When acetic acid adsorbed on bare diamond(100), with symmetric dimers (2×1) (coverage 0.99 per nm², reacted: split into C2H3O2 (on C) and H (on C), 1 O-H bond opened) is calculated with HSE06-D3//r2SCAN+rVV10 (remark: the same calculation in r2SCAN+rVV10 missed its lab check; other products may be lower), the adsorption energy with surface reaction, referenced to the gas-phase molecule (exothermic negative) is -4.64 eV.
We ran HISS on Mg-site Zn in B1 MgO (total magnetic moment 1 μB for q = +1 and 0 μB for q = 0) (remark: this method missed its lab check) and found that its (+1/0) CTL above the VBM is 0.31 eV and its (+1/0) CTL below the CBM is 7.50 eV.
We ran r2SCAN+rVV10 on the band of the bend of OH bonded to Si (the lower in wavenumber of 2 such; 2 modes per cell) at the reacting site before the step O-H* + O-HfCl3* → (O)2HfCl2* + HCl (earlier: HfCl4 binds at O-H and loses Cl as HCl) on amorphous SiO₂ surface carrying 4.1 × 10¹⁴ OH/cm² (slab model with a cell area of 1.5 nm²) (remark: one small patch, and a learned potential made the glass) and found that its participation of the named motion in the band is 67 %.
When the band of the rock of CH3 bonded to Si (mixed with the antisymmetric Si-C stretch of CH3 bonded to Si; the 2nd highest in wavenumber of 3 such; 2 modes per cell) at the reacting site after the step SiMe3(NMe2) → SiMe3* + NMe2* on Ag(111) (clean) (slab model with a cell area of 1.2 nm²) is calculated with r2SCAN+rVV10 (remark: the product may have lower forms), the participation of the named motion in the band is 67 %.
When the surface step MoF₅* + H* → MoF₄* + HF* on the Si-terminated Mo₃Si(110) surface carrying 14.8 preadsorbed H per nm² (periodic surface cell of 1.35 square nanometres) is calculated with RPBE//rev-vdW-DF2 (remark: the layer rearranges into a higher form than its reference, and a lower one may exist; it may split as it lands; only an estimate, as no saddle converged), the E_act vs. separately adsorbed reactants is 1.95 eV.
We ran RPBE ΔSCF on r2SCAN+rVV10 geometries on a surface Au atom (bonded to 9 Au, and to Mo of the adsorbate; 0.1 Å above the adsorbate-free surface's top heavy atom) beside the adsorbed product of the step MoO2Cl2 → MoO2Cl* + Cl* on Au(111) (clean surface) (θ = 0.86 nm⁻²) (remark: its lab check passed, but had no case like this; the real surface's full reconstruction is left out; the product may have lower forms) and found that its Au 4f7/2 BE (vs. E_F, one-point calibration to experiment) is 83.97 eV and its gold 4f7/2 core-electron binding energy shift (ΔCEBE) from the same level in the substrate is 0.03 eV.
We ran transition-state theory on RPBE//r2SCAN+rVV10 on the reaction PH2C(CH3)3(g) → PHC(CH3)3* + H* (dissociative adsorption; PHC(CH3)3 goes to the In atom and H to the Sb atom) at two bonded surface atoms (bare In and bare Sb) on clean InSb(110) (1.80 nm² cell) (remark: r2SCAN+rVV10 missed its lab check on barriers) and found that its log10 of the rate constant in s⁻¹ from the adsorbed state at 300 °C is 0.3.
When FeCl(CO)₂⁻ formation through loss of neutral CO in DEA to gaseous FeCl(CO)₃ is calculated with CCSD(T)//ωB97X-D3(BJ) (remark: not checked against measurements; some of this molecule's thresholds have a large triples correction; a ground state's spin is unsure), the thermochemical onset at 0 K is -1.25 eV.
When an O atom (neighbours Zn at 2.00 Å (which has 3 O), Zn at 2.10 Å (4 O), In at 2.12 Å (3 O), In at 2.21 Å (6 O); 2.72 Å from the defect) at an O vacancy holding one H (charge 0; as H on metal; the missing O was bonded to 2 In and 2 Zn; nearest metals In at 1.9 Å, Zn at 2.2 Å, In at 2.3 Å, Zn at 2.3 Å and In at 3.3 Å) in amorphous In-Ga-Zn oxide (In:Ga:Zn = 4:2:3) is calculated with LAK on r2SCAN geometries (remark: not checked against measurements; a learned potential made the glass; this form is never the stable one in HSE06), the isotropic ¹⁷O hyperfine constant a_iso is -35.5 MHz, the principal ¹⁷O HFCC (smallest in magnitude) is -28.0 MHz, the principal ¹⁷O hyperfine coupling constant of intermediate magnitude is -28.2 MHz and the ¹⁷O HFC tensor principal value of greatest magnitude is -50.2 MHz.
When interstitial O in the HfO₂/Si(001) interface region (0.6 Å into the Si from interface 2, the lower (001) face of Si against HfO2, bonded to 2 Si at charge 0, bonded to 1 Hf + 1 Si at charge -2) is calculated with TASK (remark: one site in one model; a metastable level in HSE06; includes a wider rearrangement of the stack; its rebonding leaves an atom further out short of a bond; the defect moves or rebonds away from this site; its depth differs with its charge; the same calculation in HSE06 missed its lab check), the thermodynamic transition level ε(-1/-2) relative to the Si valence band maximum is 0.76 eV.
When a missing S atom in 2H-WS₂ (total magnetic moment 0 μB for q = 0 and 1 μB for q = -1) is calculated with HSE06 (remark: such energies were too low in their lab check), the vertical emission energy for recombination of a conduction band electron with the defect in charge state 0 is 0.34 eV, the vertical photoionisation energy for electron release from charge state -1 is 0.54 eV, the vertical transition energy for radiative hole capture, initial charge state -1 is 0.97 eV and the E_opt (vertical), hole photoionization to the valence band from charge 0 is 1.18 eV.
We ran LAK on r2SCAN geometries on an O atom (bonded to 2 Ga and 1 Zn; 2.57 Å from the defect) at an O vacancy holding one H (charge +1; as H on metal; the missing O was bonded to 1 In and 2 Ga; nearest metals Ga at 1.6 Å, In at 2.5 Å, Ga at 2.8 Å, Ga at 2.8 Å and In at 3.2 Å) in amorphous oxide with a metal composition of In:Ga:Zn = 2:3:1 (remark: such values missed their lab check; a learned potential made the glass; includes a lasting rearrangement of the glass) and found that its ¹⁷O QCC (C_Q) is 5.70 MHz.
We ran r2SCAN on a Ge dangling bond (backed by two Si and one Ge) near the interface of SiO2 on relaxed Si0.5Ge0.5(001) (0.9 Å into the Si0.5Ge0.5 from interface 1, total charge 0, reaction: Ge-H + H2O → Ge-OH + H2) (remark: one path at one site in one model; not checked against measurements) and found that its relative energy of the initial configuration (zero: neutral passivated defect alone + gaseous H₂O) is -0.32 eV, its saddle-point energy measured from the neutral passivated site and a gas-phase H₂O molecule at infinite separation is 1.87 eV and its ΔE of the final state (reference: passivated site alone at q = 0 and free H₂O) is 0.99 eV.
We ran CCSD(T)//ωB97X-D3(BJ) on the gas-phase dissociative ionization e⁻ + Nb(SiH3)Cl4 → NbCl4 + SiH3⁺ + 2 e⁻ (remark: not checked against measurements) and found that its thermochemical onset at 0 K is 9.55 eV.
When gaseous InMe(tBu) (name: (tert-butyl)(methyl)indium) is calculated with binary-encounter-Bethe (BEB) theory on G0W0 levels//ωB97X-D3(BJ) (remark: not checked against measurements), the Maxwellian-averaged ionization rate coefficient at an electron temperature of 2 eV is 1.2e-15 m³/s, the Maxwellian-averaged ionization rate coefficient at an electron temperature of 3 eV is 6.6e-15 m³/s, the Maxwellian-averaged ionization rate coefficient at an electron temperature of 5 eV is 3.4e-14 m³/s and the Maxwellian-averaged ionization rate coefficient at an electron temperature of 10 eV is 1.6e-13 m³/s.
When the reaction Ti(cyclo[CCHCHCHCH])Cl3* → TiCl3* + cyclo[CCHCHCHCH]* on Si/Ti-terminated C54-TiSi2(131) (axes a < b < c) is calculated with rev-vdW-DF2 (remark: the saddle has no imaginary mode on a rigid slab; close to its periodic image, so may depend on the cell's size; the barrier may be too low, as DFT didn't follow the whole path; the saddle is mainly another motion than the bond's breaking), the length of the breaking Ti-C bond in the transition state is 4.05 Å, the Q_ads^TS (Bader, net) is -1.78 e and the zero-point vibrational energy correction to the forward reaction barrier is -0.01 eV.
When antipolar orthorhombic (Pbca) ZrO2 with Ga on 9.38% of the cation sites and V on 9.38% of the cation sites (stress-free, one quasi-random Zr26Ga3V3O64 cell) is calculated with HSE06 on r2SCAN+rVV10 geometries (remark: not checked against measurements; the polar phase is strongly distorted), the relative energy (polar Pca2_1 phase = 0) is 64.5 meV per formula unit.
We ran rev-vdW-DF2 on r2SCAN+rVV10 geometries on the reaction Si-O + H2S → Si-SH + H-O of one molecule with one Si-O bond in organosilicate glass (SiCOH) with CH2 as a quarter of its bridges (modelled as Si32C16O48H32) (at one 1.63 Å bond picked for a low transition state, with the attacked Si bonded to 3 O and 1 C, and the leaving O to 2 Si at an angle of 138° to the bond) (remark: the same calculation in r2SCAN+rVV10 missed its lab check on reaction energies; the glass is a bond-switching model) and found that its reaction energy relative to the gas-phase molecule and the pristine glass (negative = exothermic) is 1.06 eV.
When a regular Si-O bond near the interface of HfO₂/SiO₂ on Si(110) (1.0 Å into the amorphous SiO2 from interface 1, the upper (110) face of Si against SiO2, total charge 0, reaction: among the atoms of Si-O + H2O, a step that breaks O-H and forms O-H, O-Hf and Si-O) is calculated with HSE06 (remark: one path at one site in one model; an end point may not be fully relaxed; may include a change elsewhere in the stack; not checked against measurements), the energy of reaction (final minus initial state) is 0.32 eV.
We ran DD-PBE0 on HSE06 geometries on S on N's site next to Zr on Al's site in wurtzite AlN (P63mc) (charge -1, spin 1/2, about C1 symmetry, nucleus: Zr with 4 N at 2.13 to 2.50 Å and 1 S at 2.42 Å, part of the defect and with the most spin) (remark: hardly checked against measurements for such a metal; the ground state is unsure; the orbital term is left out, and may be large; the isotropic part lacks core polarization) and found that its anisotropic component (A∥ − A_iso)/2 of the ⁹¹Zr hyperfine tensor is 11.5 MHz.
When 6-layer MoS₂ in AbA BcB AbA CaC BcB CaC stacking (sites labeled bottom to top, uppercase for anions and lowercase for cations) is calculated with HSE06-D3(BJ) on r2SCAN+rVV10 geometries (remark: not checked against measurements), the Δφ (electrostatic potential in vacuum, above minus below) is 54.1 mV and the vertical electric polarisation P_2D (upwards taken as positive) is 0.479 pC/m.
When SiHCl₂ adsorbed on the Ni/Si-terminated (111) surface of NiSi precovered with 1.9 Me-amd per nm² (1.54 nm² cell, Me-amd: N,N'-dimethylacetamidinate) is calculated with r2SCAN+rVV10//rev-vdW-DF2 (remark: the same calculation in rev-vdW-DF2 missed its lab check on clean surfaces; the layer rearranges into a higher form than its reference, and a lower one may exist; the search may have missed a lower arrangement of the layer), the formation energy relative to HCl(g), SiH₄(g) and H₂(g) is -2.77 eV.
We ran optB86b-vdW on r2SCAN geometries on La diffusion by exchange with a vacancy in TaC (Fm-3m) (Ta-site substitutional–vacancy pair, vacancy also on the Ta site) (remark: not checked against measurements; activation energies built on it missed their lab check) and found that its migration barrier in all three dimensions is 4.96 eV and its highest saddle-point energy for solute jumps, relative to the most stable solute–vacancy pair is 2.99 eV.
We ran r2SCAN+rVV10 on the reaction Ga(CH3)2* + H* → GaCH3* + CH4(g) (elimination from an adsorbed fragment; the group's CH3 leaves with the other site's H) at two bonded surface atoms (Ge-Ga(CH3)2 and Ge-H) on (110)-oriented Si with an otherwise H-saturated surface (computational cell spanning 1.25 nm^2) and found that its change in outward electric dipole moment per cell on forming the activated complex from the unreacted surface is 0.30 e Å, its transition-state Hirshfeld charge of the reacting germanium atom is -0.05 e, its transition-state Hirshfeld charge of the reacting hydrogen atom is 0.00 e, its transition-state Hirshfeld charge of the reacting gallium atom is 0.37 e, its transition-state Hirshfeld charge of the reacting carbon atom is -0.18 e and its post-step minus pre-step surface dipole moment per cell (outward positive, any released gas excluded) is 0.22 e Å.
When the gas-phase dissociative ionization e⁻ + La(OH)(OEt)2 → La(OH)(OEt) + OEt⁺ (rearranged) + 2 e⁻ is calculated with PBE0-D3(BJ)//ωB97X-D3(BJ) (remark: not checked against measurements), the thermochemical onset at 0 K is 10.78 eV.
When an O atom (bonded to 3 In and 1 Ga; 3.65 Å from the defect) at interstitial H (charge +1; as a hydroxyl; nearest metals In at 2.5 Å, Ga at 2.6 Å, In at 2.6 Å, Ga at 2.8 Å and In at 2.8 Å) in amorphous InGaO_x (In/Ga = 2/1) is calculated with HSE06 on r2SCAN geometries (remark: such values missed their lab check; a learned potential made the glass), the ¹⁷O QCC (C_Q) is -3.26 MHz.
When the gas-phase reaction Hf(N(CH3)2)3Cp + cyclo[OSiH2OSiH2] → Hf(OSiH2OSiH2(cyclo[CHCHCHCHCH]))(N(CH3)2)3 (second reactant: a molecular model of a siloxane ring of two Si; surface modeled: silica) is calculated with ωB97M-V on a saddle from the learned potential OrbMol-v2 (remark: not checked against measurements; DFT didn't confirm this saddle), the electronic energy change from the separated reactants to the transition structure on the singlet potential energy surface is 47.0 kJ/mol.
When [SnCl₂(H₂O)] = [SnCl₂(OH)]⁻ + H⁺ in aqueous solution is calculated with ωB97M-V/SMD//B3LYP-D4 with 12 explicit outer waters (remark: this method missed its lab check; the method's mean absolute error on like measurements is 1.6 log units), the acid ionization constant (pK_a) at 25 °C is 3.5 and the standard Gibbs free energy of reaction at 25 °C is 19.9 kJ/mol.
When the band of the Si-F stretch of F bonded to Si (mixed with the antisymmetric Si-N stretch of NH bonded to two Si; motion of the slab's own bonds; 9 modes per cell) on β-Si3N4(0001) with 6.0 F and 6.0 NH per nm² (slab model with a cell area of 1.5 nm²) is calculated with PBEsol, the mean length of the bonds involved in the stretch is 1.608 Å.
When a surface As atom (bonded to 3 In, and to Si of the adsorbate; 0.3 Å below the adsorbate-free surface's top heavy atom) beside the adsorbed product of the step SiMe3(NMe2) → SiMe3* + NMe2* on bare InAs(110) (coverage 0.64 per nm²) is calculated with r2SCAN+rVV10 (remark: the product may have lower forms), the shortest As–In bond length is 2.62 Å, the longest As–In bond length is 2.72 Å and the As(surface)-Si(adsorbate) bond distance is 2.37 Å.
When the B self-interstitial in c-BN (total magnetic moment 0 μB for q = +3 and 1 μB for q = +2) is calculated with DD-r2SCAN (remark: one charge is never the lowest (negative U); such values missed their lab check), the E(q = +3, R_eq of q = +2) − E(q = +3, R_eq of q = +3) is 2.27 eV.
We ran CCSD(T)//ωB97X-D3(BJ) on AlH₂⁻ formation through loss of neutral NiPr₂ in DEA to gaseous AlH₂(NiPr₂) (remark: not checked against measurements) and found that its thermochemical onset at 0 K is 2.92 eV.